the gas-phase dissociative electron attachment e⁻ + SnH(OMe)2 → SnH(OMe)⁻ + OCH3 by B2GP-PLYP-D3(BJ)//ωB97X-D3(BJ) (remark: not checked against measurements) -> thermodynamic threshold (T = 0 K) 0.91 eV
a single Cu adatom on bare tetragonal W2N(001), of the β-Mo2N type by transition-state theory on RPBE with rev-vdW-DF2's prefactor (remark: the same calculation in r2SCAN+rVV10 missed its lab check on barriers; the surface is metastable, as it has a lower form) -> hop frequency per pathway in the easiest direction at 25 °C 0.033 s⁻¹, hop frequency per pathway in the easiest direction at 100 °C 27 s⁻¹, hop frequency per pathway in the easiest direction at 250 °C 59000 s⁻¹, hop frequency per pathway in the easiest direction at 400 °C 4.1e+06 s⁻¹